Calculated properties

We ran r2SCAN on monoclinic La(CN$_2$)Cl [P2$_1$/m] (absolute temperature 600 K) and found that its lattice thermal conductivity is 1.9 W/(m K), its isotopically pure lattice thermal conductivity is 1.9 W/(m K), its lattice thermal conductivity in 100 nm grains is 1.7 W/(m K), its lattice thermal diffusivity is 0.86 mm²/s, its isochoric heat capacity is 2.24 MJ/(m³ K) and its heat capacity weighted anharmonic linewidth percent of frequency is 5.4.